FeY [R-3m]
functional: r2SCAN+rVV10
shear modulus: 22.1 GPa
Young's modulus: 55.0 GPa
Poisson ratio: 0.24
density: 5.22 g/cm³
hydrostatic bulk modulus: 35.5 GPa
universal anisotropy index: 0.61

palladium(II) fluoride [P21/c]
functional: r2SCAN+rVV10
shear modulus: 14.8 GPa
Young's modulus: 39.4 GPa
Poisson ratio: 0.33
density: 5.96 g/cm³
hydrostatic bulk modulus: 27.7 GPa
universal anisotropy index: 5.7
expt.: PdF2 (tetragonal, P42/mnm): density 5.76 g/cm³ (298 K)

C16H10N2OS [P-1]
functional: r2SCAN+rVV10
shear modulus: 4.1 GPa
Young's modulus: 11.2 GPa
Poisson ratio: 0.35
density: 1.46 g/cm³
hydrostatic bulk modulus: 12.0 GPa
universal anisotropy index: 9.2

Cu3SeTaTe3 [R3m]
functional: r2SCAN+rVV10
shear modulus: 25.4 GPa
Young's modulus: 62.5 GPa
Poisson ratio: 0.23
density: 6.96 g/cm³
hydrostatic bulk modulus: 38.8 GPa
universal anisotropy index: 0.04

gold diantimonide [P-3m1]
functional: r2SCAN+rVV10
shear modulus: 24.6 GPa
Young's modulus: 66.5 GPa
Poisson ratio: 0.35
density: 9.96 g/cm³
hydrostatic bulk modulus: 74.8 GPa
universal anisotropy index: 3.8
expt.: AuSb2 (aurostibite, Pa-3): density 9.91 g/cm³ (calculated from lattice constant, X-ray)

Ba2Sr5 [C2/m]
functional: DFT-r2SCAN
shear modulus: 5.7 GPa
Young's modulus: 14.5 GPa
Poisson ratio: 0.27
density: 2.90 g/cm³
hydrostatic bulk modulus: 10.4 GPa
universal anisotropy index: 5.0

C2Sc3Zn [P63/mmc]
functional: DFT-r2SCAN
shear modulus: 16.9 GPa
Young's modulus: 47.4 GPa
Poisson ratio: 0.40
density: 3.91 g/cm³
hydrostatic bulk modulus: 72.5 GPa
universal anisotropy index: 59

Rh3RuV2 [P2/m]
functional: DFT-r2SCAN
shear modulus: 128 GPa
Young's modulus: 329 GPa
Poisson ratio: 0.29
density: 10.5 g/cm³
hydrostatic bulk modulus: 261 GPa
universal anisotropy index: 0.19

AsC2Sc4 [Cmcm]
functional: DFT-r2SCAN
shear modulus: 81.7 GPa
Young's modulus: 200 GPa
Poisson ratio: 0.23
density: 4.10 g/cm³
hydrostatic bulk modulus: 121 GPa
universal anisotropy index: 0.15

Mg5Rh6Sb [Immm]
functional: DFT-r2SCAN
shear modulus: 80.8 GPa
Young's modulus: 203 GPa
Poisson ratio: 0.26
density: 7.95 g/cm³
hydrostatic bulk modulus: 140 GPa
universal anisotropy index: 0.10

niobium gallium carbide [R-3m]
functional: DFT-r2SCAN
shear modulus: 77.3 GPa
Young's modulus: 202 GPa
Poisson ratio: 0.31
density: 7.61 g/cm³
hydrostatic bulk modulus: 176 GPa
universal anisotropy index: 0.61
expt.: Nb2GaC (P63/mmc): density 7.73 g/cm³ (theoretical density from lattice parameters)

Ru4SnZr3 [R-3m]
functional: DFT-r2SCAN
shear modulus: 102 GPa
Young's modulus: 263 GPa
Poisson ratio: 0.28
density: 9.70 g/cm³
hydrostatic bulk modulus: 200 GPa
universal anisotropy index: 0.10